Relaxed structures from a DFT study of the gas-phase ligand exchange TiHCl3 + BH3 → TiH2Cl2 + BH2Cl

They can include metastable forms and fragments. Learned potentials proposed many of the starting structures.

The reactants' complex (1 B, 3 Cl, 4 H and 1 Ti atoms, singlet), relaxed in ωB97X-D3(BJ):
9
pbc="F F F"
Ti 0.027 0.877 -0.021
Cl 0.304 1.668 1.979
Cl 1.671 1.545 -1.269
Cl -1.826 1.663 -0.829
H -0.163 -0.723 -1.109
B -0.038 -1.234 0.03
H -0.926 -0.656 0.702
H 1.025 -0.721 0.459
H -0.074 -2.42 0.059

An intermediate (1 B, 3 Cl, 4 H and 1 Ti atoms, singlet), relaxed in ωB97X-D3(BJ):
9
pbc="F F F"
Ti 0.123 0.221 0.899
Cl 1.163 -1.593 -0.301
Cl 1.72 1.53 1.562
Cl -1.079 -0.643 2.485
H -0.938 1.389 0.453
B -0.065 -0.432 -1.217
H 0.416 0.701 -1.009
H -0.25 -0.677 -2.364
H -1.09 -0.496 -0.508
